According to r2SCAN+U shifted to the HSE06 gap, Mn4B2S6O25 (P-3) has a refractive index at long wavelengths of 1.63, an electronic permittivity of 2.65, a refractive index at 589 nm of 1.64, a birefringence at long wavelengths of 0.021, a birefringence at 589 nm of 0.022 and a Abbe number of 74.
According to DFT-r2SCAN, Zn3PdCa2Ge4 (P-4m2) has a mean interband ε2 from 800 to 2500 nm of 30.
According to r2SCAN+rVV10, Cs5Sb2Br12 (C2/m) has a nearest neighbours (Sb–Br) of 2.69 Å and a nearest neighbours (Cs–Br) of 3.55 Å.
At the DFT-r2SCAN level, CaMnSe2 (P-3m1) shows a field gradient Vzz (Ca) of -1.06 ×10²¹ V/m², a field gradient's asymmetry (Ca) of 0.01, a quadrupole coupling size (Ca) of 1.04 MHz, a highest NQR line (Ca) of 0.224 MHz, a field gradient Vzz (Mn) of -0.155 ×10²¹ V/m² and a field gradient's asymmetry (Mn) of 0.10.
According to r2SCAN+rVV10, Ce6CoBr10 (P-1) has an electrons per atom (filled shells, Ce 5d) of 1.8, a band centre from the valence band top (filled shells, Ce 5d) of -3.10 eV, an electrons per atom (filled shells, Ce 4f) of 1.2, a band centre from the valence band top (filled shells, Ce 4f) of -0.63 eV, an electrons per atom (filled shells, Co 3d) of 7.7 and a band centre from the valence band top (filled shells, Co 3d) of -2.12 eV.
At the DFT-r2SCAN level, ZnNi3La2Si4 (P-4m2) shows a shear modulus of 72.4 GPa, a Young's modulus of 182 GPa, a Poisson ratio of 0.25, a density of 6.34 g/cm³, a hydrostatic bulk modulus of 123 GPa and a universal anisotropy index of 0.38.
At the r2SCAN+rVV10 shifted to the HSE06 gap level, C14H13N5OZn (P-1) shows a refractive index at long wavelengths of 1.85, an electronic permittivity of 3.43, a refractive index at 589 nm of 1.92, a birefringence at long wavelengths of 0.389, a birefringence at 589 nm of 0.440 and a Abbe number of 16.
At the DFT-r2SCAN level, LaMg3Cu (P21/m) shows a reflectance (450 nm) of 64 %, a reflectance (550 nm) of 68 %, a reflectance (633 nm) of 69 % and a reflectance (650 nm) of 69 %.
According to r2SCAN+rVV10, ScYSb2 (Pmmn) has an interband ε2 (0.5 eV) of 3.6, an interband ε2 (0.75 eV) of 1.3, an interband ε2 (1 eV) of 12, an interband ε2 (1.25 eV) of 16, an interband ε2 (1.5 eV) of 16 and an interband ε2 (2 eV) of 14.
According to DFT-r2SCAN, TiVAl2 (I4/mmm) has a quadrupole coupling size (V) of 1.81 MHz, a highest NQR line (V) of 0.388 MHz, a field gradient Vzz (Al) of -2.20 ×10²¹ V/m², a field gradient's asymmetry (Al) of 0.00, a quadrupole coupling size (Al) of 7.81 MHz and a highest NQR line (Al) of 2.34 MHz.
According to DFT-r2SCAN, ScNi3Ga2 (P6/mmm) has a states at the Fermi level of 0.48 per eV per atom.
At the r2SCAN+U level, CrSrAsO6 (P312) shows a mean Bader basin volume (Sr) of 17.5 Å³, a mean Bader basin volume (Cr) of 6.3 Å³, a mean Bader basin volume (As) of 5.9 Å³ and a mean Bader basin volume (O) of 13.9 Å³.
At the DFT-r2SCAN level, RuMnSi2 (Pmma) shows a mean Bader charge (Mn) of -0.07 e, a mean Bader charge (Ru) of -0.91 e and a mean Bader charge (Si) of 0.49 e.
According to DFT-r2SCAN, Zn2Ba2GeSi (P4mm) has a states at the Fermi level of 0.11 per eV per atom.
At the DFT-HSE06 level, BaCaBe2B2O6F2 (P-3c1) shows a calculated least direct gap of 7.99 eV and a calculated band gap with spin-orbit coupling of 7.88 eV.
At the DFT-r2SCAN level, ZrAu2Ge (P4/mmm) shows a colour CIELAB (L*) of 81, a colour CIELAB (a*) of -2, a colour CIELAB (b*) of 2 and a colour CIELAB (C*) of 2.
At the DFT-r2SCAN level, Al9Cu3Ca2 (C2/c) shows a formation energy of -0.23 eV/atom.
At the DFT-r2SCAN level, Ra2HIO6 (Cm) shows a nearest neighbours (H–O) of 0.97 Å, a nearest neighbours (I–O) of 1.83 Å and a nearest neighbours (Ra–O) of 2.84 Å.
According to r2SCAN+U, MnRbFr2O4 (Imm2) has a volume of 23.9 Å³/atom.
According to DFT-r2SCAN, CrMoW (I4mm) has a colour CIELAB (L*) of 82, a colour CIELAB (a*) of -1, a colour CIELAB (b*) of 0.00 and a colour CIELAB (C*) of 1.
According to r2SCAN+rVV10 shifted to the HSE06 gap, Ag3YTe3 (R-3) has a refractive index at long wavelengths of 3.11, an electronic permittivity of 9.70, a refractive index at 589 nm of 3.81, a birefringence at long wavelengths of 0.172, a birefringence at 589 nm of 0.476 and an onset of direct absorption at 1 per μm of 2.00 eV.
At the DFT-r2SCAN level, Sc2ZnF8 (C2/m) shows a formation energy of -3.77 eV/atom.
According to r2SCAN+U, CuNi2IrO6 (P1) has an energy above hull of 67 meV/atom, a density of 7.67 g/cm³ and a formation energy with spin-orbit coupling of -0.954 eV/atom.
According to DFT-r2SCAN, GaAu5Cu6 (Cmmm) has an electrons per atom (filled shells, Ga 4p) of 2.7 and a band centre from the Fermi level (filled shells, Ga 4p) of -4.20 eV.
According to DFT-r2SCAN, Ga3Cu2NiZrSc2 (Amm2) has an electrons per atom (filled shells, Sc 3d) of 1.9, a band centre from the Fermi level (filled shells, Sc 3d) of -1.99 eV, an electrons per atom (filled shells, Zr 4d) of 3.1, a band centre from the Fermi level (filled shells, Zr 4d) of -2.17 eV, an electrons per atom (filled shells, Ni 3d) of 8.9 and a band centre from the Fermi level (filled shells, Ni 3d) of -2.07 eV.
According to DFT-r2SCAN, BiZn3Au4Sr2 (P-4m2) has a unscreened plasma energy of free electrons of 4.21 eV, a least unscreened plasma energy over polarisations of 2.69 eV, a lowest plasmon of 9.51 eV, a plasmonic quality −ε1/ε2 at 633 nm of 0.76, a sunlight absorbed by an opaque piece of 30 % and a daylight through a 10 nm film of 27 %.
According to r2SCAN+rVV10, UMgRb2Te4 (P2/m) has a volume of 36.1 Å³/atom.
According to DFT-r2SCAN, YLa5N6 (C2/m) has an elastic constant (C46) of -2.6 GPa.
At the DFT-r2SCAN level, Ga6ScY2 (P6/mmm) shows a unscreened plasma energy of free electrons of 4.69 eV, a least unscreened plasma energy over polarisations of 4.10 eV, a lowest plasmon of 14.20 eV, a sunlight absorbed by an opaque piece of 49 %, a daylight through a 10 nm film of 26 % and a width of hyperbolic range of 0.00 eV.
At the r2SCAN+U level, CaBiCrO5 (Pbca) shows an other spins edge below the valence band top of 1.87 eV and an other spins edge above the conduction band bottom of 0.89 eV.
At the DFT-r2SCAN level, Ru2ScSi2 (I4/mmm) shows an elastic constant (C11) of 286 GPa, an elastic constant (C12) of 140 GPa, an elastic constant (C13) of 118 GPa, an elastic constant (C33) of 258 GPa, an elastic constant (C44) of 52.5 GPa and an elastic constant (C66) of 121 GPa.
At the DFT-r2SCAN level, ScEr2Li3Se6 (C2/m) shows a formation energy of -1.91 eV/atom.